DFT results

Task: estimate the DFT (r2SCAN) result for a (10-11) film of IrPd2Sn4 (about 11 Å thick (on the ordered crystal's own axes)).
Answer: vacuum work function 4.36 eV

Task: estimate the rVV10 result for a 2D form of monoclinic HfVS2Se2 [Cm, #8] (1 layer) (remark: doubtful).
Answer: vacuum work function 5.78 eV